DFT results

crystal	symmetry	case	theory	remark	result
W4MoN5	P-6m2	-	LAK	-	DOS within ~0.2 eV of E$_F$ 0.529 states/eV per atom
Ge9Si	R3m	-	DFT-LDA	-	modulus of rigidity (Hill average) 57.18 GPa; E$_{VRH}$ 137.0 GPa; elastic tensor component C$_{11}$ 159.3 GPa; elastic tensor component C$_{12}$ 38.28 GPa; elastic tensor component C$_{13}$ 29.41 GPa
Pb2NbTiO6	P4mm	-	DFT (PBE)	doubtful	crystal density 8.255 g/cc; avg. NN distance r$_{NN}$ 2.147 Å
CsRbFe4As4	Cmmm	-	DFT-LDA	doubtful: it includes the strain energy of another functional's geometry	heat of formation -0.4 eV atom⁻¹
Ni$_3$Pd$_3$GeSi$_2$	#174	(0001) in-plane biaxial strain of -2%	SevenNet-0 (machine-learned potential)	-	strain energy 5.496 meV per atom; average in-plane stress (tensile positive) -3.585 GPa
Sn$_2$SbBr	#38	pressure: 1.5 GPa	rVV10	-	unit cell dimension a 4.330 Å; lattice parameter b 4.462 Å; cell parameter along the c axis 12.35 Å; crystal density 6.113 g/cc; avg. NN distance r$_{NN}$ 3.037 Å; avg. 1NN shell distance (Sb site) 2.933 Å
AlScGaInSe$_6$	#8	-	SevenNet-0 (machine-learned potential)	-	minimum optical phonon frequency ω$_{min}$ at the Γ point (imaginary modes negative) 46.28 1/cm
tungsten triselenide	#130	-	SevenNet-l3i5 (machine-learned potential)	-	volume 35 A^3/atom